| compound | space group | system | functional | remark | surface energy [J m⁻²] |
|---|---|---|---|---|---|
| Pt2CuAl | P4/mmm | (101) surface | r²SCAN | - | 1.96 |
| Pt5Si3 | Pbam | (011) surface plane | r²SCAN | perhaps lowered by a distortion | 1.17 |
| Ta3Ir12Ge2 | C222 | (010) surface plane | PBEsol | - | 0.91 |
| Cs3BiO | Cm | (001) surface | r²SCAN+rVV10 | - | 0.21 |
| W3TeS5 | P31m | (2-1-15) surface plane | r²SCAN | may be polar | 1.07 |
| Li3La3RuPd2 | P-62m | (11-21) surface | r²SCAN+rVV10 | - | 0.95 |
| Y5Te6 | R-3m | (0001) surface | r²SCAN+rVV10 | - | 0.14 |
| BaSrNi4V4O16 | I-4c2 | (112) surface plane | r²SCAN+U | - | 0.93 |
| beta-BaZn2As2 | - | (105) surface plane | r²SCAN | - | 0.53 |
| Na3AuO2 | P42/mnm | (001) surface plane | r²SCAN | - | 0.41 |
| KGaSe2 | I4/mcm | (301) surface plane | r²SCAN+rVV10 | - | 0.42 |
| Cs8Pb7HgBr24 | P-1 | (001) surface plane | r²SCAN+rVV10 | - | 0.22 |
| Co3CuSi4 | R3 | (11-23) surface plane, spin-restricted | r²SCAN | - | 1.42 |
| Na2TeO3 | P21/c | (001) surface plane | r²SCAN+rVV10 | - | 0.44 |
| CuMg4O5 | Pnnm | (150) surface plane | r²SCAN+U | - | 0.99 |
| YScCu2 | Fm-3m | (331) surface plane | r²SCAN | - | 1.36 |
| Y3BiO7 | Cmcm | (011) surface plane | r²SCAN | - | 0.89 |
| Tb2CdTe4 | Fd-3m | (111) surface | r²SCAN | - | 0.48 |
| ScNi4Si | Cccm | (201) surface, no spin | r²SCAN | - | 2.16 |
| In4PbBi3 | I4/mcm | (114) surface | r²SCAN+rVV10 | - | 0.48 |
| Ho2ScHfRe6Os2 | P3m1 | (10-11) surface plane | PBEsol | - | 2.74 |
| LiBiCuSbS4 | Pmn21 | (105) surface plane | r²SCAN+D4 | - | 0.42 |
| Pd2HgAl | P4/mmm | (001) surface plane, a different cut | r²SCAN | - | 1.11 |
| CuAl2O4 | I41/amd | (110) surface | r²SCAN+U | - | 1.53 |
| Co3Si | P63/mmc | (30-31) surface | r²SCAN | - | 1.99 |
| CeThO4 | P-3m1 | (10-14) surface | r²SCAN+rVV10 | - | 1.15 |
| NaLa2Al3Hf2O12 | I41/acd | (100) surface plane | r²SCAN | - | 1.45 |
| HfZrTa2N6 | Amm2 | (100) surface plane | r²SCAN | - | 1.49 |
| YAl2Si2 | P-3m1 | (01-12) surface plane | r²SCAN | - | 0.88 |
| In2SnTe | I-42d | (110) surface plane | r²SCAN | - | 0.38 |
| Pb15PtS32 | I4 | (211) surface plane | r²SCAN | may be polar | 0.38 |
| PdSe | P42/m | (111) surface plane | r²SCAN | - | 0.76 |